DFT results

oxidation of the Si–Ge bond in SiGe (modeled by the cluster Si(GeH<sub>3</sub>)<sub>2</sub>(OH)-GeH<sub>3</sub>) by H<sub>2</sub>O<sub>2</sub> combined with HCl in aqueous solution, stepwise oxidation mechanism, with 3 additional explicit waters, etchant as a preformed complex at 1 M; ωB97M-V/SMD//B3LYP-D4 (remark: this method missed its lab check; the change with temperature is unreliable; a structure keeps a stray imaginary mode; ωB97M-V's barriers for Ge and SiGe are far above those from measured etch rates); free energy of activation ΔG<sub>act</sub> (80 °C, max. rise from reactants or any prior minimum): 112.4 kJ mol⁻¹; log₁₀(k<sub>TST</sub>/s⁻¹) per bond (80 °C, [preassociated etchant] = 1 M): -3.8
the aqueous cleavage of the W-O bond of WO2(OH)-OWO2OH (a cluster model of WO3) by acid hydrolysis with H3O⁺, no further explicit waters, etchant at 1 mol/L, hydrolysis; ωB97M-V/SMD//B3LYP-D4 (remark: this method missed its lab check; the change with temperature is unreliable; rough, as its top isn't a saddle; the metal has fewer neighbors than in many solids, so may react far more easily than its film; the metal may hold too few waters; with so few waters the barrier may be far off; ωB97M-V's barriers on metals are below measured ones; forms with a further bridge, which can be much lower, were left out); free energy of activation ΔG<sub>act</sub> (80 °C, max. rise from reactants or any prior minimum): 33.1 kJ mol⁻¹; log10 of the Eyring rate constant per bond (s⁻¹) at 80 °C and 1 M etchant: 8.0; free energy of activation ΔG<sub>act</sub> (160 °C, max. rise from reactants or any prior minimum): 42.2 kJ mol⁻¹; log10 of the Eyring rate constant per bond (s⁻¹) at 160 °C and 1 M etchant: 7.9
HF attack with Si–N bond breaking at the Si(OH)<sub>2</sub>-NH site of a Si(OH)<sub>2</sub>NH(SiH<sub>2</sub>NH) ring cluster representing silicon nitride in aqueous medium, reactants plus 3 explicit H2O, etchant conc. 1 M, direct non-adduct route; ωB97M-V/SMD//B3LYP-D4 (remark: this method missed its lab check; the change with temperature is unreliable; ωB97M-V's Si-N barriers are far below those from measured etch rates); free energy of activation ΔG<sub>act</sub> (80 °C, max. rise from reactants or any prior minimum): 30.7 kJ mol⁻¹; log10 of the Eyring rate constant per bond (s⁻¹) at 80 °C and 1 M etchant: 8.3
the aqueous cleavage of the Sn-O bond of Sn(OH)3-OSn(OH)3 (a cluster model of SnO2) by acid hydrolysis with H3O⁺, 2 further explicit waters, etchant at 1 mol/L, hydrolysis; ωB97M-V/SMD//B3LYP-D4 (remark: this method missed its lab check; the change with temperature is unreliable; rough, as its top isn't a saddle; the metal has fewer neighbors than in many solids, so may react far more easily than its film; the metal may hold too few waters; ωB97M-V's barriers on metals are below measured ones; forms with a further bridge, which can be much lower, were left out); free energy of activation ΔG<sub>act</sub> (80 °C, max. rise from reactants or any prior minimum): 50.0 kJ mol⁻¹; log10 of the Eyring rate constant per bond (s⁻¹) at 80 °C and 1 M etchant: 5.5; free energy of activation ΔG<sub>act</sub> (160 °C, max. rise from reactants or any prior minimum): 51.8 kJ mol⁻¹; log10 of the Eyring rate constant per bond (s⁻¹) at 160 °C and 1 M etchant: 6.7
the aqueous cleavage of the Ti-O bond of Ti(OH)3-OTi(OH)3 (a cluster model of TiO2) by water, 4 further explicit waters, in pure water, hydrolysis; ωB97M-V/SMD//B3LYP-D4 (remark: this method missed its lab check; the change with temperature is unreliable; the metal has fewer neighbors than in many solids, so may react far more easily than its film; the metal may hold too few waters; ωB97M-V's barriers on metals are below measured ones; forms with a further bridge, which can be much lower, were left out); free energy of activation ΔG<sub>act</sub> (80 °C, max. rise from reactants or any prior minimum): 49.7 kJ mol⁻¹; log10(k<sub>Eyring</sub>/s⁻¹) per bond at 80 °C in pure water: 5.5; free energy of activation ΔG<sub>act</sub> (160 °C, max. rise from reactants or any prior minimum): 68.9 kJ mol⁻¹; log10(k<sub>Eyring</sub>/s⁻¹) per bond at 160 °C in pure water: 4.6
Hf–O bond-breaking reaction in the etching of HfO<sub>2</sub> by aqueous HF<sub>2</sub>⁻ with NH<sub>4</sub>⁺, modeled by the Hf(OH)<sub>3</sub>-OHf(OH)<sub>3</sub> cluster, extra explicit H2O: 3, etchant: 1 mol/L, preassociated, pathway: metal binds incoming ligand first; ωB97M-V/SMD//B3LYP-D4 (remark: this method missed its lab check; the change with temperature is unreliable; the metal has fewer neighbors than in many solids, so may react far more easily than its film; the metal may hold too few waters; ωB97M-V's barriers on metals are below measured ones; forms with a further bridge, which can be much lower, were left out); free energy of activation ΔG<sub>act</sub> (80 °C, max. rise from reactants or any prior minimum): 54.7 kJ mol⁻¹; log₁₀(k<sub>TST</sub>/s⁻¹) per bond (80 °C, [preassociated etchant] = 1 M): 4.8
SiH(CH<sub>3</sub>)<sub>2</sub>-OSiH<sub>3</sub> cluster (model of a silylated oxide or low-k film) undergoing Si-O bond scission by water with H<sub>3</sub>PO<sub>4</sub> assistance in aqueous solution, plus 3 explicit H2O, etchant conc. 1 M, proceeding associatively; ωB97M-V/SMD//B3LYP-D4 (remark: this method missed its lab check; the change with temperature is unreliable); free energy of activation ΔG<sub>act</sub> (80 °C, max. rise from reactants or any prior minimum): 105.1 kJ mol⁻¹; log10 of the Eyring rate constant per bond (s⁻¹) at 80 °C and 1 M etchant: -2.7; free energy of activation ΔG<sub>act</sub> (160 °C, max. rise from reactants or any prior minimum): 120.8 kJ mol⁻¹; log10 of the Eyring rate constant per bond (s⁻¹) at 160 °C and 1 M etchant: -1.6
Si(CH<sub>3</sub>)(OH)<sub>2</sub>–OSiH<sub>3</sub> + HF<sub>2</sub>⁻(aq) (Si–O cleavage, low-k SiCOH cluster model), plus 2 explicit H2O, etchant conc. 1 M, proceeding associatively; ωB97M-V/SMD//B3LYP-D4 (remark: this method missed its lab check; the change with temperature is unreliable); free energy of activation ΔG<sub>act</sub> (80 °C, max. rise from reactants or any prior minimum): 64.8 kJ mol⁻¹; log10 of the Eyring rate constant per bond (s⁻¹) at 80 °C and 1 M etchant: 3.3
attack of F⁻(aq) that cleaves the Sn–O linkage in SnF<sub>3</sub>–OSi(OH)<sub>3</sub> (a molecular model of tin silicate), 1 M etchant, 3 more waters treated explicitly, bond from the metal to the incoming group forms first; ωB97M-V/SMD//B3LYP-D4 (remark: this method missed its lab check; the change with temperature is unreliable; rough, as its top isn't a saddle; the metal has fewer neighbors than in many solids, so may react far more easily than its film; the metal may hold too few waters; ωB97M-V's barriers on metals are below measured ones; forms with a further bridge, which can be much lower, were left out); free energy of activation ΔG<sub>act</sub> (80 °C, max. rise from reactants or any prior minimum): 71.0 kJ mol⁻¹; log10 of the Eyring rate constant per bond (s⁻¹) at 80 °C and 1 M etchant: 2.4
aqueous cleavage of the Si-N bond of SiCl(OH)2-NHSiH3 (a cluster model of nitride with leftover Cl) by H2F3⁻, plus 3 explicit H2O, etchant conc. 1 M, proceeding associatively; ωB97M-V/SMD//B3LYP-D4 (remark: this method missed its lab check; the change with temperature is unreliable; ωB97M-V's Si-N barriers are far below those from measured etch rates); free energy of activation ΔG<sub>act</sub> (80 °C, max. rise from reactants or any prior minimum): 45.2 kJ mol⁻¹; log10 of the Eyring rate constant per bond (s⁻¹) at 80 °C and 1 M etchant: 6.2
wet chemical oxidation of the Si-Si bond of Si(SiH<sub>3</sub>)(OH)<sub>2</sub>-SiH<sub>3</sub> (Si cluster model) with aqueous H<sub>2</sub>O<sub>2</sub>, stepwise oxidation mechanism, 2 additional explicit waters, etchant concentration 1 mol/L; ωB97M-V/SMD//B3LYP-D4 (remark: this method missed its lab check; the change with temperature is unreliable); free energy of activation ΔG<sub>act</sub> (80 °C, max. rise from reactants or any prior minimum): 94.9 kJ mol⁻¹; log10 of the Eyring rate constant per bond (s⁻¹) at 80 °C and 1 M etchant: -1.2
the aqueous cleavage of the Si-Si bond of Si(OH)3-Si(OH)3 (a cluster model of silicon) by HF2⁻, 3 further explicit waters, etchant at 1 mol/L, associative path; ωB97M-V/SMD//B3LYP-D4 (remark: this method missed its lab check; the change with temperature is unreliable); free energy of activation ΔG<sub>act</sub> (80 °C, max. rise from reactants or any prior minimum): 78.4 kJ mol⁻¹; log10 of the Eyring rate constant per bond (s⁻¹) at 80 °C and 1 M etchant: 1.3
aqueous oxidation of the Si-B bond of SiH2(OH)-BH3⁻ (a cluster model of boron-doped silicon) by ClO⁻, 3 additional explicit water molecules, 1 M etchant, single-step oxidation; ωB97M-V/SMD//B3LYP-D4 (remark: this method missed its lab check; the change with temperature is unreliable; continuum solvation is poor at so high a charge; only the oxidant's O transfer was searched, and its Cl transfer may be much faster); free energy of activation ΔG<sub>act</sub> (80 °C, max. rise from reactants or any prior minimum): 91.8 kJ mol⁻¹; log10 of the Eyring rate constant per bond (s⁻¹) at 80 °C and 1 M etchant: -0.7
Si–N bond-breaking reaction of Si(OH)3-NHSi(OH)3 (a cluster representing silicon nitride) with HF and HCl in water, 3 further explicit waters, etchant at 1 mol/L, its parts already together, associative path; ωB97M-V/SMD//B3LYP-D4 (remark: this method missed its lab check; the change with temperature is unreliable; ωB97M-V's Si-N barriers are far below those from measured etch rates); free energy of activation ΔG<sub>act</sub> (80 °C, max. rise from reactants or any prior minimum): 22.1 kJ mol⁻¹; log₁₀(k<sub>TST</sub>/s⁻¹) per bond (80 °C, [preassociated etchant] = 1 M): 9.6
reaction in which H<sub>2</sub>O<sub>2</sub> in water oxidizes the indium–arsenic bond of the InAs model cluster In(OH)<sub>2</sub>(H<sub>2</sub>O)-AsH<sub>2</sub>, stepwise oxidation mechanism, +1 explicit H2O, 1 M etchant; ωB97M-V/SMD//B3LYP-D4 (remark: this method missed its lab check; the change with temperature is unreliable; probably too high, as this functional overestimates saddles with a long O-O bond; the metal has fewer neighbors than in many solids, so may react far more easily than its film; the metal may hold too few waters; ωB97M-V's barriers on metals are below measured ones); free energy of activation ΔG<sub>act</sub> (80 °C, max. rise from reactants or any prior minimum): 126.0 kJ mol⁻¹; log10 of the Eyring rate constant per bond (s⁻¹) at 80 °C and 1 M etchant: -5.8
Si(CH<sub>3</sub>)(OH)<sub>2</sub>–OSiH<sub>3</sub> + OH⁻(aq) (Si–O cleavage, low-k SiCOH cluster model), no additional explicit waters, 1 M etchant, associative pathway; ωB97M-V/SMD//B3LYP-D4 (remark: this method missed its lab check; the change with temperature is unreliable; with so few waters the barrier may be far off); free energy of activation ΔG<sub>act</sub> (80 °C, max. rise from reactants or any prior minimum): 57.6 kJ mol⁻¹; log10 of the Eyring rate constant per bond (s⁻¹) at 80 °C and 1 M etchant: 4.3